{"formula": "ligand redistribution SiH2I2(g) + BBr3(g) → SiHBrI2(g) + BHBr2(g)", "xc": "transition-state theory with Eckart tunneling on r2SCAN-D4//ωB97X-D3(BJ)", "remark": "not checked against measurements", "decadic logarithm of the reaction rate constant in cm³ per molecule per second at 100 °C in the high-pressure limit": -25.6, "decadic logarithm of the reaction rate constant in cm³ per molecule per second at 200 °C in the high-pressure limit": -23.5, "decadic logarithm of the reaction rate constant in cm³ per molecule per second at 300 °C in the high-pressure limit": -22.2, "decadic logarithm of the reaction rate constant in cm³ per molecule per second at 400 °C in the high-pressure limit": -21.2}
{"formula": "ligand redistribution BH2CH3(g) + SiH4(g) → BH3(g) + SiH3CH3(g)", "xc": "transition-state theory with Eckart tunneling on r2SCAN-D4//ωB97X-D3(BJ)", "remark": "not checked against measurements", "decadic logarithm of the reaction rate constant in cm³ per molecule per second at 100 °C in the high-pressure limit": -22.9, "decadic logarithm of the reaction rate constant in cm³ per molecule per second at 200 °C in the high-pressure limit": -21.0, "decadic logarithm of the reaction rate constant in cm³ per molecule per second at 300 °C in the high-pressure limit": -19.7, "decadic logarithm of the reaction rate constant in cm³ per molecule per second at 400 °C in the high-pressure limit": -18.8}